First-principles data

amorphous TiO2 with 4.1 OH/nm², reaction O-[C4H12NSi]* + Ru(EtCp)2 → O-Ru(EtCp)* + [C4H12NSi]EtCp* (Ru(EtCp)2 = bis(ethylcyclopentadienyl)ruthenium) at a full inhibitor layer of bis(dimethylamino)dimethylsilane (bound by SiMe2(NMe2)2 + H* → SiC4H12N* + C2H7N; 2.0 per nm²), 1.46 nm² cell / r2SCAN+rVV10 (remark: not checked against measurements; one patch of a glass that a learned potential made) / energy of the transition state with respect to the separated reactants 2.63 eV / activation energy Ea referenced to the adsorbed state 3.45 eV / reaction energy from the separated reactants to the adsorbed products 1.73 eV
clean W(110), reaction Mo(MeCp)(CO)2(NO) → O* + C8H7MoNO2* (Mo(MeCp)(CO)2(NO) = dicarbonyl(methylcyclopentadienyl)(nitrosyl)molybdenum) at a full inhibitor layer of bis(dimethylamino)dimethylsilane (bound by SiMe2(NMe2)2 → SiC4H12N* + C2H6N*; 1.3 per nm²), 1.48 nm² cell / optB88-vdW//r2SCAN+rVV10 (remark: not checked against measurements; an unconfirmed saddle; the inhibitors move aside, over an unknown barrier) / energy of the transition state with respect to the separated reactants -0.63 eV
amorphous SiO2 with 4.1 OH per nm², reaction O-[C3H9Si]* + AlCl3 → O-AlCl2* + [C3H9Si]Cl at a full inhibitor layer of (dimethylamino)trimethylsilane (bound by SiMe3(NMe2) + H* → SiC3H9* + C2H7N; 2.8 per nm²), less one molecule per cell,, 1.45 nm² cell / ωB97M-V//r2SCAN+rVV10 (remark: not checked against measurements; one patch of a glass that a learned potential made; the slab has a lower form) / energy of the transition state with respect to the separated reactants -0.07 eV / activation energy Ea referenced to the adsorbed state 1.43 eV / reaction energy from the separated reactants to the adsorbed products -0.71 eV / overall energy change of reaction from isolated reactants to isolated products -0.55 eV
bare TiN(100), reaction RuCp2 → C10H9Ru* + H* (by C-H scission, on the surface's metal atoms; RuCp2 = bis(cyclopentadienyl)ruthenium) at a full inhibitor layer of pyridine (bound by pyridine → C5H4N* + ½ H2; 4.5 per nm²), less one molecule per cell,, 1.78 nm² cell / r2SCAN+rVV10 (remark: not checked against measurements; a higher saddle may lie on the way; from a constrained structure, not a true saddle; other bonds change too; the inhibitors move aside, over an unknown barrier) / energy of the transition state with respect to the separated reactants 2.72 eV / activation energy Ea referenced to the adsorbed state 3.31 eV / increase in TS energy caused by the inhibitor, relative to the uninhibited surface, each at its best site 1.98 eV
a-SiOCN containing 11 at.% H (Si40O40N18C10H14 cell), reaction Si-C + NH3 → Si-NH2 + H-C of one molecule with one Si-C bond, at one 1.89 Å bond picked for a low transition state, with the attacked Si bonded to 2 O, 1 N and 1 C, and the leaving C to 2 H and 2 Si at angles of 101°, 111° and 118° to the bond / PBE0-D3(BJ) on r2SCAN+rVV10 geometries (remark: barely checked against measurements; the glass is a bond-switching model; probably about 0.2 eV too low, to judge by coupled cluster on molecules) / ETS (vs. free gas + empty glass) 1.05 eV / ΔE‡ relative to the molecule's lowest minimum beside the bond 1.24 eV
amorphous Al2O3 with 7.2 OH/nm², reaction O-H* + MoCl5 → O-MoCl4* + HCl at a full inhibitor layer of benzotriazole (bound by benzotriazole + OH* → C6H4N3* + H2O; 3.6 per nm²), 1.11 nm² cell / rev-vdW-DF2//r2SCAN+rVV10 (remark: not checked against measurements; a structure isn't fully relaxed; from a constrained structure, not a true saddle; one patch of a glass that a learned potential made; the slab has a lower form) / energy of the transition state with respect to the separated reactants 3.33 eV / activation energy Ea referenced to the adsorbed state 3.86 eV / increase in TS energy caused by the inhibitor, relative to the uninhibited surface, each at its best site 4.35 eV
hydrogenated amorphous silicon carbonitride (SiCN:H) with 39% H (modelled as Si36N22C28H54), reaction Si-N + HCl → Si-Cl + H-N of one molecule with one Si-N bond, mean over 3 typical bonds / PBE0-D3(BJ) on r2SCAN+rVV10 geometries (remark: barely checked against measurements; the glass is a bond-switching model; probably about 0.2 eV too low, to judge by coupled cluster on molecules; many such bonds gave no path; at some sites a higher saddle may lie on the way) / ETS (vs. free gas + empty glass) 0.63 eV
LaAlO3 in the amorphous state, reaction La-O + H2O → La-OH + H-O of one molecule with one La-O bond, at one 2.5 Å bond picked as typical, with the attacked La bonded to 8 O, and the leaving O to 1 Al and 3 La at angles of 92°, 98° and 104° to the bond / r2SCAN on r2SCAN+rVV10 geometries (remark: barely checked against measurements; a learned potential made the glass; other bonds change too; probably about 0.2 eV too low, to judge by coupled cluster on molecules; the search is unsure in glasses with a metal; the attacked bond doesn't fully break; a higher saddle may lie on the way) / ETS (vs. free gas + empty glass) 0.57 eV
clean Ru(0001), reaction HfCp(NMe2)3 → C11H22HfN3* + H* (by C-H scission; HfCp(NMe2)3 = (cyclopentadienyl)tris(dimethylamido)hafnium) at a full inhibitor layer of butylamine (bound by BuNH2 → C4H10N* + ½ H2; 2.5 per nm²), less one molecule per cell,, 1.57 nm² cell / r2SCAN+rVV10 (remark: not checked against measurements; an unconfirmed saddle) / energy of the transition state with respect to the separated reactants -1.26 eV / activation energy Ea referenced to the adsorbed state 0.72 eV / increase in TS energy caused by the inhibitor, relative to the uninhibited surface, each at its best site 1.79 eV
amorphous Si44O66 (SiOₓ, x = 1.5), reaction Si-O + HF → Si-F + H-O of one molecule with one Si-O bond, lowest found in a search over such bonds / r2SCAN+rVV10 (remark: barely checked against measurements; the glass is a bond-switching model; probably about 0.2 eV too low, to judge by coupled cluster on molecules) / ETS (vs. free gas + empty glass) 0.20 eV
organosilicate glass (SiCOH) with one methyl group to each Si (modelled as Si22C22O33H66), reaction Si-O + H2 → Si-H + H-O of one molecule with one Si-O bond, at one 1.63 Å bond picked as typical, with the attacked Si bonded to 3 O and 1 C, and the leaving O to 2 Si at an angle of 148° to the bond / r2SCAN on r2SCAN+rVV10 geometries (remark: barely checked against measurements; the glass is a bond-switching model; probably about 0.2 eV too low, to judge by coupled cluster on molecules) / ETS (vs. free gas + empty glass) 2.76 eV / ΔE‡ relative to the molecule's lowest minimum beside the bond 2.67 eV
clean Cu(111), reaction Ru(tmm)(CO)3 → Ru(CO)3* + tmm* (Ru(tmm)(CO)3 = tricarbonyl(trimethylenemethane)ruthenium) at a full inhibitor layer of 1-octanethiol (bound by OctSH → C8H17S* + ½ H2; 6.1 per nm²), less one molecule per cell,, 1.48 nm² cell / rev-vdW-DF2//r2SCAN+rVV10 (remark: not checked against measurements; from a constrained structure, not a true saddle; the inhibitors move aside, over an unknown barrier) / energy of the transition state with respect to the separated reactants 3.26 eV / activation energy Ea referenced to the adsorbed state 3.76 eV / increase in TS energy caused by the inhibitor, relative to the uninhibited surface, each at its best site 3.26 eV
clean Mo(110), reaction [C6H5N]H* + TaCl5 → [C6H5N]TaCl4* + HCl at a full inhibitor layer of aniline (bound by aniline → C6H6N* + ½ H2; 2.6 per nm²), 1.54 nm² cell / rev-vdW-DF2//r2SCAN+rVV10 (remark: not checked against measurements) / energy of the transition state with respect to the separated reactants 0.26 eV / activation energy Ea referenced to the adsorbed state 1.13 eV / reaction energy from the separated reactants to the adsorbed products -0.30 eV / overall energy change of reaction from isolated reactants to isolated products 0.21 eV
m-ZrO2(-111) hydroxylated with 4.5 bridging OH nm⁻², reaction Si(nPr)(OMe)3 → Si(nPr)(OMe)2* + OMe* (Si(nPr)(OMe)3 = trimethoxy(propyl)silane), 1.33 nm² cell / ωB97M-V//r2SCAN+rVV10 (remark: r2SCAN+rVV10 missed its lab check on barriers) / energy of the transition state with respect to the separated reactants -1.78 eV
Si2N2O in the amorphous state, reaction Si-O + H2 → Si-H + H-O of one molecule with one Si-O bond, mean over 3 typical bonds / PBE0-D3(BJ) on r2SCAN+rVV10 geometries (remark: barely checked against measurements; a learned potential made the glass; probably about 0.2 eV too low, to judge by coupled cluster on molecules; at some sites the attacked bond doesn't fully break) / ETS (vs. free gas + empty glass) 2.83 eV / ΔE‡ relative to the molecule's lowest minimum beside the bond 2.73 eV
a-Si3N4 with 4.3 NH2/nm² and 4.3 NH/nm², reaction [C7H5O2]* + HfCl4 → Cl* + [C7H5O2]HfCl3 at a full inhibitor layer of benzoic acid (bound by PhCOOH + NH2* → C7H5O2* + NH3; 4.3 per nm²), less one molecule per cell,, 1.16 nm² cell / rev-vdW-DF2//r2SCAN+rVV10 (remark: not checked against measurements; its edge-sharing tetrahedra may be unusually reactive; one patch of a glass that a learned potential made; the slab has a lower form) / energy of the transition state with respect to the separated reactants 1.41 eV / activation energy Ea referenced to the adsorbed state 1.92 eV / reaction energy from the separated reactants to the adsorbed products 0.22 eV / overall energy change of reaction from isolated reactants to isolated products 0.27 eV
H-passivated Si(100)-2×1 with each dimer atom bonded to one H, reaction MoO2Cl2 → MoO2Cl* + Cl* (opening one of the surface's Si-Si bonds), 1.18 nm² cell / optB88-vdW//r2SCAN+rVV10 (remark: r2SCAN+rVV10 missed its lab check on barriers; a lower path may exist; a spin crossing wasn't calculated; other bonds change too) / energy of the transition state with respect to the separated reactants 0.65 eV / highest energy barrier from a minimum lying on the path itself 1.48 eV
native oxide of molybdenum, modeled as amorphous MoO3 with 4.1 OH per nm², reaction Ru(tmm)(CO)3 → Ru(tmm)(CO)2* + CO (Ru(tmm)(CO)3 = tricarbonyl(trimethylenemethane)ruthenium) at a full inhibitor layer of (dimethylamino)trimethylsilane (bound by SiMe3(NMe2) + H* → SiC3H9* + C2H7N; 2.7 per nm²), 1.46 nm² cell / rev-vdW-DF2//r2SCAN+rVV10 (remark: not checked against measurements; one patch of a glass that a learned potential made) / energy of the transition state with respect to the separated reactants 1.65 eV / activation energy Ea referenced to the adsorbed state 2.07 eV / increase in TS energy caused by the inhibitor, relative to the uninhibited surface, each at its best site 0.44 eV / reaction energy from the separated reactants to the adsorbed products 1.39 eV / overall energy change of reaction from isolated reactants to isolated products 1.56 eV
amorphous HfO2 with 6.7 OH/nm², reaction O-H* + Ru(tmm)(CO)3 → O-Ru(CO)3(tmm·H)* (Ru(tmm)(CO)3 = tricarbonyl(trimethylenemethane)ruthenium) at a full inhibitor layer of ethanol (bound by EtOH + OH* → C2H5O* + H2O; 5.9 per nm²), less one molecule per cell,, 1.19 nm² cell / HSE06-D3(BJ)//r2SCAN+rVV10 (remark: not checked against measurements; from a constrained structure, not a true saddle; one patch of a glass that a learned potential made) / energy of the transition state with respect to the separated reactants 1.75 eV / activation energy Ea referenced to the adsorbed state 2.43 eV / increase in TS energy caused by the inhibitor, relative to the uninhibited surface, each at its best site 1.35 eV
porous organosilicate glass (SiCOH) with two methyl groups to three Si (modelled as Si27C18O45H54), reaction Si-CH3 + H2 → Si-H + CH4 of one molecule with one Si-CH3 bond, at one 1.84 Å bond picked for a low transition state, with the attacked Si bonded to 3 O and 1 C, and the leaving C to 3 H and 1 Si at angles of 109°, 111° and 112° to the bond / r2SCAN on r2SCAN+rVV10 geometries (remark: barely checked against measurements; the glass is a bond-switching model; other bonds change too; probably about 0.2 eV too low, to judge by coupled cluster on molecules) / ETS (vs. free gas + empty glass) 2.96 eV / ΔE‡ relative to the molecule's lowest minimum beside the bond 2.97 eV
As2Se3 in the amorphous state, reaction As-As + H2O → As-OH + H-As of one molecule with one As-As bond, at one 2.52 Å bond picked for a low transition state, with the attacked As bonded to 2 Se and 1 As, and the leaving As to 2 Se and 1 As at angles of 86° and 96° to the bond / PBE0-D3(BJ) on r2SCAN+rVV10 geometries (remark: barely checked against measurements; a learned potential made the glass; other bonds change too; probably about 0.2 eV too low, to judge by coupled cluster on molecules; the highest of 2 saddles; includes a lasting rearrangement of the glass) / ETS (vs. free gas + empty glass) 1.35 eV
disordered RuO2 layer on Ru(0001), with 3.8 OH per nm² (a model of ruthenium's native oxide), reaction MoF6 → MoF5* + F*, 1.57 nm² cell / rev-vdW-DF2//r2SCAN+rVV10 (remark: r2SCAN+rVV10 missed its lab check on barriers; a lower path may exist; a structure isn't fully relaxed; its electronic state is in doubt; one patch of a glass that a learned potential made; the saddle may be that of another motion) / energy of the transition state with respect to the separated reactants -0.48 eV
amorphous Ta2O5 with 4.7 OH per nm², reaction O-H* + MoO2Cl2 → O-MoO2Cl* + HCl at a full inhibitor layer of (dimethylamino)trimethylsilane (bound by SiMe3(NMe2) + H* → SiC3H9* + C2H7N; 3.9 per nm²), 1.27 nm² cell / ωB97M-V//r2SCAN+rVV10 (remark: not checked against measurements; from a constrained structure, not a true saddle; one patch of a glass that a learned potential made; the constraint may raise the top; the slab has a lower form; the true top may be higher) / energy of the transition state with respect to the separated reactants 1.95 eV / activation energy Ea referenced to the adsorbed state 2.40 eV / increase in TS energy caused by the inhibitor, relative to the uninhibited surface, each at its best site 3.07 eV
amorphous silicon oxycarbide with 9% C and no H (modelled as Si42C10O64), reaction Si-O + HF → Si-F + H-O of one molecule with one Si-O bond, at one 1.6 Å bond picked as typical, with the attacked Si bonded to 3 O and 1 C, and the leaving O to 2 Si at an angle of 131° to the bond / r2SCAN on r2SCAN+rVV10 geometries (remark: barely checked against measurements; the glass is a bond-switching model; probably about 0.2 eV too low, to judge by coupled cluster on molecules; the attacked bond doesn't fully break; a higher saddle may lie on the way) / ETS (vs. free gas + empty glass) 1.25 eV / ΔE‡ relative to the molecule's lowest minimum beside the bond 1.54 eV